Computed values

* In7P4Sb3 [No. 160]: DFT-PBEsol VRH shear modulus G 25.35 GPa, VRH-averaged elastic modulus E 65.63 GPa, C11 91.50 GPa, C12 35.04 GPa, C13 31.10 GPa, C33 101.3 GPa
* wurtzite-derived Zn2PN3, -2% biaxial strain in the (010) plane: SevenNet-0+D3(BJ) (machine-learned potential) E_strain 8.063 meV atom⁻¹, average in-plane stress (tensile positive) -6.216 GPa
* NaZr2PTe2 [No. 166], on the lattice of NaZr2AsTe2: hybrid DFT (HSE06) density of states within about 0.2 eV of the Fermi energy 0.216 states/eV per atom
* SrAg6F8 [No. 148], +3% uniaxial strain along [1-100], other dimensions held: DFT (r2SCAN) (remark: doubtful) one-third of the trace of the high-frequency dielectric tensor 3.322, zero-frequency electronic refractive index (directional average) 1.823